Simulation summary

AlNi (Pm-3m, No. 221), ruthenium on a nickel site at an antiphase domain boundary lying on (110), R = 1/2[1-11], after in-plane sliding away from the ideal structure | RPBE on r2SCAN geometries (remark: not checked against measurements) | segregation energy at the site closest to the fault plane (negative = bound): 0.160 eV | segregation energy at the lowest-energy site near the fault (negative = bound): -0.048 eV
ZnTe (F-43m, No. 216), Te vacancy at the (111) coherent twin boundary, rotation twin, q = 0 | PBEsol on r2SCAN geometries (remark: not checked against measurements) | segregation energy at the site closest to the fault plane (negative = bound): -0.006 eV | segregation energy at the lowest-energy site near the fault (negative = bound): 0.003 eV
SiC (F-43m, No. 216), Si-site Sn at the (111) ESF, q = 0 | PBEsol on r2SCAN geometries (remark: not checked against measurements) | segregation energy at the site closest to the fault plane (negative = bound): 0.014 eV | segregation energy at the lowest-energy site near the fault (negative = bound): -0.037 eV
GaN (F-43m, No. 216), Sb_N at the (111) intrinsic stacking fault, q = 0 | PBEsol on r2SCAN geometries (remark: not checked against measurements) | segregation energy at the site closest to the fault plane (negative = bound): 0.097 eV | segregation energy at the lowest-energy site near the fault (negative = bound): -0.025 eV
Al (Fm-3m), Rh on Al's site at the coherent twin boundary on (111) | RPBE on rescaled r2SCAN geometries (VASP) (remark: not checked against measurements) | segregation energy at the site closest to the fault plane (negative = bound): 0.025 eV | segregation energy at the lowest-energy site near the fault (negative = bound): -0.022 eV
Cu (Fm-3m), interstitial N at the coherent twin boundary on (111) | PBEsol on r2SCAN geometries (remark: not checked against measurements) | E_seg at the most favorable fault site, negative for attraction to the fault: -0.120 eV
Ti (P6_3/mmc, No. 194), substitutional Hf solute on the Ti site at the (0001) deformation fault (I2) | r²SCAN (remark: not checked against measurements) | segregation energy at the site closest to the fault plane (negative = bound): -0.042 eV
InAs (F-43m), N on As's site at the antiphase boundary on (110), after sliding sideways from the ideal structure, charge 0 | PBEsol on r2SCAN geometries (remark: not checked against measurements; the reference site may not be converged) | segregation energy at the site closest to the fault plane (negative = bound): 0.191 eV | segregation energy at the lowest-energy site near the fault (negative = bound): -0.158 eV
InN (P6_3mc, No. 186), zinc on an indium site at an I1-type (0001) stacking fault, q = -1 | PBEsol on r2SCAN geometries (remark: not checked against measurements) | dopant segregation energy at the site closest to the fault plane, taken from the side of the polar fault with the lower dopant energy, negative values meaning segregation is favored: 0.085 eV | dopant segregation energy at the most favorable site near the fault, taken from the side of the polar fault with the lower dopant energy, negative values meaning segregation is favored: 0.004 eV
P in place of one Ta atom 0.8 Å below the Si-terminated TaSi2(10-12) surface, P relaxes off the site | BEEF-vdW on rescaled rev-vdW-DF2 geometries (remark: the same calculation in rev-vdW-DF2 missed its lab check on pure metals; reference state: metastable, as a structure with a displaced host atom lies lower) | segregation energy E_seg with respect to the same type of site at a depth of 4.2 Å (negative if this site is favoured): -2.22 eV
GaP (F-43m, No. 216), tin on a gallium site at a coherent twin boundary (CTB) on (111), rotation twin, q = +1 | HSE06 on r2SCAN geometries (VASP) (remark: not checked against measurements; uncertain by about 0.005 eV from the potential step across the fault) | dopant segregation energy at the site closest to the fault plane, taken from the side of the polar fault with the lower dopant energy, negative values meaning segregation is favored: -0.019 eV
Nb (Im-3m), Cu on Nb's site at the coherent twin boundary on (112), after sliding sideways from the ideal structure | RPBE on r2SCAN geometries (remark: not checked against measurements; the reference site may not be converged) | segregation energy at the site closest to the fault plane (negative = bound): -0.089 eV
ZnSe (F-43m, No. 216), He interstitial at the (111) CTB, rotation twin, q = 0 | r²SCAN (remark: not checked against measurements) | E_seg at the most favorable fault site, negative for attraction to the fault: -0.140 eV
Ag (Fm-3m, No. 225), Cd_Ag at the (111) intrinsic stacking fault | RPBE on rescaled r2SCAN geometries (VASP) (remark: not checked against measurements) | segregation energy at the site closest to the fault plane (negative = bound): -0.008 eV
AlN (P6_3mc, No. 186), Sb_Al at the (10-10) IDB* inversion domain boundary, q = 0 | PBEsol on r2SCAN geometries (remark: not checked against measurements) | segregation energy at the site closest to the fault plane (negative = bound): -0.116 eV
Ru (P6_3/mmc, No. 194), substitutional Se solute on the Ru site at the (0001) deformation fault (I2) | r²SCAN (remark: not checked against measurements; the reference site may not be converged) | segregation energy at the site closest to the fault plane (negative = bound): -0.775 eV
GaAs (F-43m, No. 216), Li interstitial at the (111) CTB, rotation twin, q = +1 | r2SCAN (VASP) (remark: not checked against measurements; uncertain by about 0.005 eV from the potential step across the fault) | minimum segregation energy over sites in the planar fault, for the side of the polar fault on which the defect has the lower energy, negative if bound to the fault: -0.014 eV
Al_Si in CoSi(100) (Co/Si-terminated, site depth 0.6 Å) | rev-vdW-DF2 (remark: this method missed its lab check on pure metals) | segregation energy E_seg with respect to the same type of site at a depth of 4.4 Å (negative if this site is favoured): 0.03 eV
Si (Fd-3m, No. 227), N_Si at the (111) intrinsic stacking fault, q = +1 | PBEsol on rescaled r2SCAN geometries (VASP) (remark: not checked against measurements) | segregation energy at the site closest to the fault plane (negative = bound): 0.016 eV | segregation energy at the lowest-energy site near the fault (negative = bound): 0.000 eV
ZnO (P63mc), Sb on O's site at the I2 stacking fault on (0001), charge -1 | PBEsol on r2SCAN geometries (remark: not checked against measurements) | dopant segregation energy at the site closest to the fault plane, taken from the side of the polar fault with the lower dopant energy, negative values meaning segregation is favored: -0.094 eV
InSb (F-43m, No. 216), Mg_In at the (111) intrinsic stacking fault, q = -1 | PBEsol on rescaled r2SCAN geometries (VASP) (remark: not checked against measurements; uncertain by about 0.005 eV from the potential step across the fault) | dopant segregation energy at the site closest to the fault plane, taken from the side of the polar fault with the lower dopant energy, negative values meaning segregation is favored: -0.002 eV | dopant segregation energy at the most favorable site near the fault, taken from the side of the polar fault with the lower dopant energy, negative values meaning segregation is favored: -0.011 eV
substitutional P at the Zr site 1.1 Å below the Si-terminated ZrSi2(021) surface, axes c < a < b, P relaxes off the site | RPBE on rescaled rev-vdW-DF2 geometries (remark: the same calculation in rev-vdW-DF2 missed its lab check on pure metals; a whole plane shifted sideways, so it may depend on the slab's size; metastable, as a structure with a displaced host atom lies lower; reference state: metastable, as a structure with a displaced host atom lies lower) | segregation energy E_seg with respect to the same type of site at a depth of 4.6 Å (negative if this site is favoured): -0.82 eV
Zr (P6_3/mmc, No. 194), substitutional Al solute on the Zr site at the (0001) deformation fault (I2) | PBEsol on r2SCAN geometries (remark: not checked against measurements) | segregation energy at the site closest to the fault plane (negative = bound): -0.170 eV
Ir (Fm-3m, No. 225), Ir vacancy at the intrinsic stacking fault on (111) | r²SCAN (remark: not checked against measurements) | segregation energy at the site closest to the fault plane (negative = bound): -0.438 eV
ScAl3 (Pm-3m, No. 221), copper on an aluminum site at an antiphase domain boundary lying on (111), rigid-body shift (1/2)[1-10] | RPBE on rescaled r2SCAN geometries (VASP) (remark: not checked against measurements) | segregation energy at the site closest to the fault plane (negative = bound): 0.258 eV | segregation energy at the lowest-energy site near the fault (negative = bound): 0.138 eV
Ge (Fd-3m, No. 227), interstitial Cr atom at an intrinsic stacking fault (ISF) on (111), q = +1 | r2SCAN (VASP) (remark: not checked against measurements) | E_seg at the most favorable fault site, negative for attraction to the fault: -0.086 eV
IrAl (Pm-3m), Ge on Al's site at the antiphase boundary on (110), with a shift of 1/2[1-11], after sliding sideways from the ideal structure | RPBE on r2SCAN geometries (remark: not checked against measurements; the reference site may not be converged) | segregation energy at the site closest to the fault plane (negative = bound): -1.182 eV
Mo (Im-3m, No. 229), Nb_Mo at the unstable stacking fault along the 1/2[11-1] slip path on (112) | r²SCAN (remark: not checked against measurements) | segregation energy at the site closest to the fault plane (negative = bound): 0.005 eV
Si-terminated IrSi(011) surface with one Si atom at 1.5 Å depth replaced by Ta, indices refer to a cell with b < a < c | rev-vdW-DF2 (remark: this method missed its lab check on pure metals; a whole plane shifted sideways, so it may depend on the slab's size; reference state: a whole plane shifted sideways, so it may depend on the slab's size) | segregation energy E_seg with respect to the same type of site at a depth of 4.5 Å (negative if this site is favoured): 0.08 eV
RuAl (Pm-3m), Mg on Ru's site at the top of the slip by [001] on (110) | PBEsol on r2SCAN geometries (remark: not checked against measurements; the straight path's top, though a path that relaxes sideways is lower) | segregation energy at the site closest to the fault plane (negative = bound): -0.421 eV
Rh (Fm-3m, No. 225), molybdenum on a rhodium site at a coherent twin boundary (CTB) on (111) | RPBE on r2SCAN geometries (remark: not checked against measurements) | segregation energy at the site closest to the fault plane (negative = bound): -0.065 eV | segregation energy at the lowest-energy site near the fault (negative = bound): -0.085 eV
C (Fd-3m, No. 227), antimony on a carbon site at a coherent twin boundary (CTB) on (111), q = 0, including its carrier, as in heavily doped material | PBEsol on r2SCAN geometries (remark: not checked against measurements) | segregation energy at the site closest to the fault plane (negative = bound): -0.287 eV